Simulation summary

- ZrNbGe2Sb2 (P4mm): r²SCAN mean atoms-in-molecules (AIM) basin volume for Zr 14.7 Å³, mean atoms-in-molecules (AIM) basin volume for Nb 15.5 Å³, mean atoms-in-molecules (AIM) basin volume for Ge 19.3 Å³, mean atoms-in-molecules (AIM) basin volume for Sb 26.1 Å³
- LYB (P21/c, No. 14): r²SCAN electron band mass 0.71 m₀
- C6H6CdN4O4 (P-1, No. 2): HSE06 calculated band gap 3.58 eV
- ZnTiSn(PO4)3 (R3c, No. 161): r²SCAN+U magnetic moment 0.06 Bohr magnetons per atom
- Sr2SmSbO6 (P21/c, No. 14): r²SCAN mean Bader effective charge QB of Sr 1.62 e, mean Bader effective charge QB of Sm 2.17 e, mean Bader effective charge QB of Sb 3.04 e, mean Bader effective charge QB of O -1.41 e
- Nb2VC2 (C2/m, No. 12): r²SCAN mean Bader effective charge QB of Nb 1.43 e, mean Bader effective charge QB of V 0.93 e, mean Bader effective charge QB of C -1.89 e
- La2CuHfS5 (Cmc21, No. 36): r²SCAN DOS(EF) 0.18 per eV per atom
- CsCmTe2 (P63/mmc): HSE06 calculated minimum direct band gap 2.01 eV, calculated band-gap energy (incl. SOC) 1.75 eV